Simulation summary

At the DFT-PBEsol level, Co4 Ni3 Pt1 in P3m1, trigonal shows a formation energy of 0.05 eV per atom.
According to DFT-r2SCAN, Nb1 Ru3 V1 W1 in P4mm, tetragonal has a density of 11.86 g/cm³, a mean distance to the nearest neighbour of 2.619 Å, a lattice constant a of 2.917 Å, a lattice constant c of 10.38 Å and a mean distance from the V site to its 12 nearest neighbours of 2.661 Å.
According to DFT-r2SCAN, CGeSi3 in Imm2 has a formation energy of 0.16 eV per atom.
At the DFT-PBEsol level, UPt4B in P6/mmm (+1% biaxial strain in the (11-20) plane) shows a strain normal to the (11-20) plane of -0.917 %.
At the HSE06+D3(BJ) level, C₂₆H₁₂Br₄GaS₁₄ in P2₁/m, monoclinic (biaxially strained by +0.8% in the (001) plane) shows a theoretical band gap of 0.00 eV.
According to DFT-PBEsol, Hf1 Se6 Zr5 in P-62m, hexagonal has a lowest optical phonon at the zone centre (negative if imaginary) of -29.54 cm⁻¹.
At the MN12-SX level, Ce1 Ge1 Ni1 in P6₃/mmc, hexagonal shows a theoretical band gap of 0.28 eV.
At the DFT-r2SCAN level, Ca1 N1 O2 Ta1 in P4mm, tetragonal shows a formation energy of -2.58 eV per atom.
According to DFT-HSE06, Cr3 Hf2 N6 Nb1 in P3m1, trigonal (at a pressure of 7.5 GPa) has a net magnetic moment of 0.62 μB per atom.
According to PET-OMAD-S (machine-learned potential), Al1 Cu2 Pd4 Y1 in R-3m, rhombohedral has a volume of 15.0 Å³ per atom.
At the PET-OMAD-S (machine-learned potential) level, Mo3 Ta4 in I4mm, tetragonal shows a lowest optical phonon at the zone centre (negative if imaginary) of 58.63 cm⁻¹.
According to DFT-r2SCAN, Cu1 K3 S2 in I4₁/amd, tetragonal has a mean electron effective mass of 0.44 electron masses.